Simulation summary

DFT-r2SCAN gives CsPt4Si4 (I4/m) a shear modulus of 60 GPa and a Young's modulus of 156 GPa.

DFT-HSE06 gives Al4Cd3Se15Zn7 (Cm) a calculated least direct gap of 2.60 eV.

r²SCAN+rVV10 gives Bi2Mg5Se2 (I-42d) a bulk modulus of 42 GPa.

DFT-r2SCAN predicts that Nb12O33TiTl2 (Cmmm) has a net magnetic moment of 0.0 μB/atom.

a learned potential, on a structure that the potential relaxed and DFT didn't predicts that CaNTl (P4/nmm) has a volume by a learned potential, on a structure that it relaxed and DFT didn't of 18.66 Å³ per atom, a formation energy by a learned potential, on a structure that it relaxed and DFT didn't of -0.423 eV per atom and an energy above rivals by a learned potential, on a structure that it relaxed and DFT didn't of 94 meV per atom.

DFT-r2SCAN predicts that Fe5Pd3 (P-1) has a density of 9.34 g/cm³, a cohesive energy of 4.51 eV/atom and a states at Fermi level of 0.548 per eV per atom.

r²SCAN+rVV10 gives Al2GaSb3 (Pmn21) a static permittivity that screens a point charge of 12.7.

r²SCAN+U gives Mg8Ni15PdO24 (Cmm2) a largest atomic moment of 1.67 μB and a magnetisation of 0.00 T.

DFT-r2SCAN gives WSiO5 (P4/n) a density of 5.77 g/cm³, an energy above competing phases of 25 meV/atom and a cohesive energy of 6.43 eV/atom.

DFT-r2SCAN predicts that Cd2SiO4 (Pnma) has a formation energy of -2.1 eV/atom.

DFT-r2SCAN predicts that the (01-12) face of GdRh3 (R-3m) has a surface energy of 1.9 J/m2.

DFT-r2SCAN predicts that B6Co8Ni13Sb2 (Fm-3m) has a volume of 10 Å³/atom.